ZnSiP2 [Aem2, No. 39] by PET-OMat-S (machine-learned potential) => E_f -0.29 eV per atom; vs experimental value: ZnSiP2 (I-42d): formation enthalpy = -123.9 kJ/mol
RhIrGe4 [P4/mmm, No. 123] by BLYP => electronic DOS in a window of about ±0.2 eV centered on the Fermi energy 0.449 states/eV per atom
CuCo2Ta [Fm-3m, No. 225] by PBEsol => compression modulus 244 GPa
TaV2Ge6 [C222, No. 21], with the lattice vectors of Hf2TaGe6 by PBEsol => electronic DOS in a window of about ±0.2 eV centered on the Fermi energy 0.592 states/eV per atom
hcp Cd [P63/mmc], at 1.5 GPa by r²SCAN (remark: doubtful: the k-mesh, or the interpolation on it, may be too coarse) => lattice parameter a 3.008 Å, unit-cell parameter c 5.359 Å, mass density 8.888 g/cm^3, mean nearest-neighbor separation 3.008 Å, shortest Cd–neighbor distance in the first coordination shell 3.008 Å, longest Cd–neighbour distance in the first coordination sphere 3.193 Å; vs experimental value: Cd (hcp, P63/mmc) at ambient pressure: density = 8.64 g/cm³ (293 K); Cd (hexagonal, P63/mmc) at ambient pressure: a = 2.96, c = 5.63 Å
Nb2GeSe2 [R-3m, No. 166] by rev-vdW-DF2 => E_f -0.54 eV per atom
BiSc4Te2Se [I4/mmm, No. 139] by r²SCAN => volume 24.8 A^3/atom
TiO [P-62m], -0.75% biaxial strain in the (0001) plane by r²SCAN => theoretical Eg 0.00 eV
ZnInGaSe3Te [P1], P1 order with 67% unlike pairs by HSE06 => E_f -0.68 eV per atom
SnInCd2 [P2_1/m, No. 11] by MACE-MPA-0 (machine-learned potential) => compression modulus 36 GPa
CuPdSrAsSb [P4/nmm, No. 129] by r²SCAN => E_f -0.70 eV per atom
Fe2Ni [Immm], +2% biaxial strain in the (010) plane, other dimensions held by BEEF-vdW => net spin moment 1.98 μ_B/atom
NiRu4Ge5 [C2/m, No. 12] by PBEsol (remark: without LO-TO splitting) => top zone-centre optical mode 230 1/cm
NiPt2Zr [I4/mmm, No. 139] by HSE06 => volume 15.2 A^3/atom
W2CoAg4Cu [P4/mmm] by SevenNet-0 (machine-learned potential) => E_f 0.59 eV per atom
GaPdRhNi [F-43m, No. 216], (001) in-plane biaxial strain of +1% by TM => net spin moment 0.24 μ_B/atom
ZrCa2O4 [I4/mmm, No. 139] by evGW0@r²SCAN => theoretical minimum vertical band gap 5.643 eV
Ti2SiN [R-3m, No. 166], with the lattice vectors of Ti2GeN by r²SCAN-L => electronic DOS in a window of about ±0.2 eV centered on the Fermi energy 0.750 states/eV per atom, average band velocity magnitude at EF 3.645 10⁵ m/s
AuScSrSe3 [P2_1/m, No. 11] by PET-OMAD-S (machine-learned potential) => lowest Γ-point phonon frequency excluding acoustic modes (imaginary reported as negative) 32.20 1/cm
Pd4Fr8SbP3 [Imm2, No. 44] by PET-MAD-S 1.6 (machine-learned potential) => Hill shear modulus 6.97 GPa, Hill-averaged Young's modulus 18.94 GPa, Poisson's ratio from the Hill-averaged bulk and shear moduli 0.358, isotropic aggregate VP 2.147 km s⁻¹, polycrystalline transverse sound velocity 1.009 km s⁻¹, ΘD (elastic) 101.7 K
C4H8N10S8 [P-1, No. 2] by r²SCAN+D3(BJ) (remark: doubtful) => effective mass of electrons 1.91 m_e
SbIn3Se6 [P21/m] by r²SCAN => effective mass of electrons 0.32 m_e
Ru3Re [P6_3/mmc, No. 194] by LDA => theoretical Eg 0.00 eV
HfAc2N2O2 [I4/mmm, No. 139] by SevenNet-0 (machine-learned potential) => lowest Γ-point phonon frequency excluding acoustic modes (imaginary reported as negative) -36.30 1/cm